Relaxed structures from a DFT study of a free-standing (100) film of 6 cation layers cut from antipolar orthorhombic (Pbca) HfO2; indexed on a 10.0 × 5.2 × 5.0 Å cell, with 1 × (O replaced by 2 Cl) on each face per 26 Å² cell

They can include metastable forms, forms that only their symmetry keeps from distorting, and reference structures, such as a clean host or a free molecule. Many lattices were held, and may come from another functional. Learned potentials proposed many of the starting structures, and made any amorphous part.

A film (4 Cl, 12 Hf and 22 O atoms), relaxed in r2SCAN+rVV10:
38
Lattice="5.0416 0 0 0 5.2154 0 0 0 30.3" pbc="T T F"
Cl 2.93 1.344 6.975
Cl 0.448 3.651 7.282
O 2.936 4.149 8.478
Hf 3.851 2.542 8.833
Hf 1.385 4.944 9.305
O 0.08 1.271 9.977
O 2.58 1.324 10.039
O 4.976 3.798 10.331
O 2.333 4.084 10.898
Hf 3.818 0.178 11.475
Hf 1.26 2.417 11.45
O 0.625 0.644 12.396
O 3.148 1.929 12.403
O 0.623 3.261 13.176
O 3.225 4.586 13.277
Hf 1.288 5.022 14.144
Hf 3.8 2.782 14.155
O 5.036 1.231 15.06
O 2.495 1.355 15.079
O 2.52 3.839 15.545
O 0.018 3.957 15.521
Hf 3.756 0.168 16.443
Hf 1.225 2.411 16.459
O 4.369 1.96 17.349
O 1.891 0.661 17.441
O 1.858 3.254 18.215
O 4.39 4.546 18.175
Hf 3.717 2.774 19.104
Hf 1.257 5.024 19.179
O 5.004 1.315 19.936
O 2.527 1.274 20.218
O 5.023 3.809 20.435
O 2.515 3.931 20.601
Hf 3.899 0.133 21.438
Hf 1.165 2.407 21.47
O 0.417 0.847 22.273
Cl 2.84 1.484 23.242
Cl 0.027 3.622 23.325
